r²SCAN run on Ir2TaSi (space group #63) finished: real part ε1 of the complex permittivity for 633 nm light = 14, imaginary relative permittivity (2nk) at 633 nm = 29
r²SCAN run on CaPt6Ga12 (space group #166) finished: maximum ρλ over the transport axes = 51.1 ×10⁻¹⁶ Ω m²